CH₃C(O)CCHC(CCH)CH(C)CH₂(ads) on Ru(10-15) | optB88-vdW//rev-vdW-DF2 (remark: the same calculation in rev-vdW-DF2 missed its lab check) | ΔE_form with CH₄, H₂O and H₂ gases as the energy reference: 8.98 eV
PH₂ on Ni-terminated δ-Ni₂Si(100), axes b < a < c | optB88-vdW//rev-vdW-DF2 (remark: the same calculation in rev-vdW-DF2 missed its lab check) | reaction energy of formation from gaseous PH₃ and gaseous H₂: -1.58 eV
CCC(ads) on Rh(211) | RPBE//rev-vdW-DF2 (remark: the same calculation in rev-vdW-DF2 missed its lab check) | reaction energy of formation from gaseous CH₄ and gaseous H₂: 5.45 eV
fluorine substituting for oxygen in amorphous indium gallium zinc oxide (In:Ga:Zn = 3:2:1), O site, d(O–Ga) = 1.86, 1.95 Å and d(O–In) = 2.15 Å in the pristine structure, EF = E_CBM, chemical potentials from ½F₂ and ½O₂ | HSE06 (relaxed in HSE06) (remark: a learned potential made the glass; not checked against measurements; one site in one model; includes a lasting rearrangement of the glass) | E_f (q = +1): -0.97 eV
MoI₂(ads) on Mo(321) | RPBE//rev-vdW-DF2 (remark: the same calculation in rev-vdW-DF2 missed its lab check; some starts fell apart, so it may be short-lived) | formation energy relative to Mo(s), HI(g) and H₂(g): -4.01 eV
AlH₃Cl on Al-terminated θ-CuAl₂(001) | optB88-vdW//rev-vdW-DF2 (remark: the same calculation in rev-vdW-DF2 missed its lab check) | formation energy relative to Al(s), HCl(g) and H₂(g): -2.51 eV
O_i in a-In-Ga-O (In:Ga = 1:1), at a site where it rests at charge 0 as a peroxide ion, with O bonded to Ga at 1.92 Å, Ga at 2.08 Å, In at 2.56 Å, and O bonded to Ga at 2.07 Å, In at 2.12 Å, Fermi level at the conduction band minimum, against ½O2 | DD-PBE0 (remark: a learned potential made the glass; not checked against measurements, and a related check on crystals missed; one site in one model) | E_f (q = 0): 1.19 eV | E_f (q = -2): -1.03 eV
C interstitial near the SiO₂/4H-SiC(11-20) interface, 0.9 Å into the amorphous SiO2 from interface 1, bonded to 1 C + 1 O at charge +2, bonded to 1 O at charge -2, Fermi level at the VBM of 4H-SiC, against graphite | DFT (r2SCAN) (remark: one site in one model; includes a wider rearrangement of the stack; the defect moves or rebonds away from this site; not converged with the cell's size; its depth differs with its charge; not checked against measurements) | E_f (q = -1): 4.25 eV | E_f (q = -2): 6.48 eV
N on O's site in amorphous In-Ga-Zn oxide (In:Ga:Zn = 5:1:6), at an O site originally bonded to Zn at 1.90 Å, Zn at 1.93 Å, In at 2.09 Å, Fermi level at the conduction band minimum, against ½N2 and ½O2 | hybrid DFT (HSE06) (remark: a learned potential made the glass; not checked against measurements, and a related check on crystals missed; one site in one model) | E_f (q = +1): 5.35 eV | E_f (q = -1): 4.06 eV
Ir(CH₃)(CO)₃ on Al/Ir-terminated IrAl(110) | rev-vdW-DF2 (remark: this method missed its lab check; some starts fell apart, so it may be short-lived) | formation energy taking Ir(s), CH₄(g), H₂O(g) and H₂(g) as the reference states: 4.30 eV
CH₃N(CH)NH₂(ads) on Co(0001) | rev-vdW-DF2 (remark: this method missed its lab check) | ΔE_form with CH₄, NH₃ and H₂ gases as the energy reference: 2.89 eV
chain-C6 adsorbed on Si-terminated TaSi2(10-12), chain-C6: a chain of bare carbon atoms | rev-vdW-DF2 (remark: this method missed its lab check) | reaction energy of formation from gaseous CH₄ and gaseous H₂: 8.78 eV
molecular O₂ at an interstitial site in a-Ga-Zn-O (Ga:Zn atomic ratio 1:2), relative to O₂ gas with EF at the conduction band minimum, for a void-adjacent site whose q = 0 configuration is triplet O₂ with neither O metal-bound | HSE06 (relaxed in HSE06) (remark: a learned potential made the glass; not checked against measurements, and a related check on crystals missed; without dispersion; one site in one model; includes a lasting rearrangement of the glass) | E_f (q = -1): -0.44 eV | E_f (q = -2): -0.92 eV
CH₂CNHCH₂ on Co/Si-terminated CoSi(100) | r²SCAN+rVV10//rev-vdW-DF2 (remark: the same calculation in rev-vdW-DF2 missed its lab check; the slab's lower magnetic state isn't used) | ΔE_form with CH₄, NH₃ and H₂ gases as the energy reference: 3.43 eV
Ti(N(CH3)2)2(C2H5)Cl adsorbed on Al-terminated Al3Ti(110) | optB88-vdW//rev-vdW-DF2 (remark: the same calculation in rev-vdW-DF2 missed its lab check) | formation energy referenced to solid Ti and gas-phase CH₄, NH₃, HCl and H₂: 0.52 eV
SiFI₂ adsorbate on CoSi₂(111), Si-terminated | optB88-vdW//rev-vdW-DF2 (remark: the same calculation in rev-vdW-DF2 missed its lab check) | formation energy (gas-phase reference states: HF, SiH₄, HI, H₂): -3.86 eV